Simulation summary

Q: What does HSE06 hybrid DFT give for Bi14MoO24 (space group P1)?
A: The magnetization M is 0.0 μ_B/atom.

Task: estimate the rev-vdW-DF2 result for Rb<sub>2</sub>OsO<sub>2</sub>F<sub>4</sub> (space group C2/m, #12).
Answer: magnetization M 0.0 μ_B/atom

Task: estimate the r2SCAN+U result for orthorhombic aluminum molybdate.
Answer: magnetization M 0.0 μ_B/atom

Q: What does r2SCAN meta-GGA give for HoNiCu<sub>4</sub> (space group P-6m2, #187) (remark: 4f moments left out)?
A: The magnetization M is 0.0 μ_B/atom.